Calculated properties

tetragonal ordered YSc0.5In0.5N2 [P4/mmm]
functional: PBEsol
lowest zone-centre optic mode frequency (negative when imaginary): -167.8 cm⁻¹

trigonal HfNbRu2N4 [P3m1]
functional: PBEsol
lowest zone-centre optic mode frequency (negative when imaginary): 31.73 cm⁻¹

tetragonal ordered Ta0.5Nb0.5CoSi [P-4m2], +1.5% biaxial strain in the (001) plane, other dimensions held
functional: r2SCAN
lowest zone-centre optic mode frequency (negative when imaginary): 143.8 cm⁻¹
average high-frequency dielectric constant: 19.35
directionally averaged long-wavelength refractive index: 4.399

trigonal ordered HgS0.875Se0.125 [P3m1]
functional: PBEsol
lowest zone-centre optic mode frequency (negative when imaginary): 13.92 cm⁻¹
directionally averaged lattice thermal conductivity κL at 300 K: 1.027 W/mK
lattice thermal conductivity perpendicular to the c axis at 300 K: 0.958 W/mK
c-axis lattice thermal conductivity at 300 K: 1.167 W/mK
average lattice thermal conductivity of the isotopically pure crystal at 300 K: 1.030 W/mK

ZrRhPt [P63/mmc]
functional: HSE06
lowest zone-centre optic mode frequency (negative when imaginary): 60.54 cm⁻¹

rhombohedral CaLaAsS [R3m]
functional: r2SCAN
lowest zone-centre optic mode frequency (negative when imaginary): 115.7 cm⁻¹
average high-frequency dielectric constant: 7.940
directionally averaged long-wavelength refractive index: 2.818

rhombohedral ordered Hg0.25Mg0.75S0.5Te0.5 [R3m]
functional: r2SCAN
lowest zone-centre optic mode frequency (negative when imaginary): 21.67 cm⁻¹

monoclinic SrSnNb2O8 [C2/m]
functional: PBEsol
lowest zone-centre optic mode frequency (negative when imaginary): 68.13 cm⁻¹
average high-frequency dielectric constant: 3.465
directionally averaged long-wavelength refractive index: 1.861